r2SCAN+rVV10 predicts that a free-standing (101) slab of tetragonal (P42/nmc) ZrO2 with 5 cation layers (Miller indices based on a 3.6 × 3.6 × 5.2 Å unit cell, replacement of 3 O with 2 N, 1 such per 45 Å² cell on each surface) (remark: not checked against measurements; it may have no barrier to the lower form; only metastable) has a spacing between cation layers 1 and 2 (counted from the face with the higher vacuum level) of 2.925 Å, a spacing between cation layers 2 and 3 (counted from the face with the higher vacuum level) of 3.017 Å, a spacing between cation layers 3 and 4 (counted from the face with the higher vacuum level) of 3.034 Å and a spacing between cation layers 4 and 5 (counted from the face with the higher vacuum level) of 2.880 Å.
r2SCAN+rVV10 gives a free-standing (100) film of 8 cation layers cut from polar orthorhombic (Pca21) HfO2 (polar axis c, with 2 H2O taken up on each face per 25 Å² cell) (remark: not checked against measurements) a spacing between cation layers 1 and 2 (counted from the surface, mean of both faces) of 2.635 Å, a spacing between cation layers 2 and 3 (counted from the surface, mean of both faces) of 2.617 Å, a spacing between cation layers 3 and 4 (counted from the surface, mean of both faces) of 2.615 Å and a spacing between cation layers 4 and 5 (counted from the surface, mean of both faces) of 2.614 Å.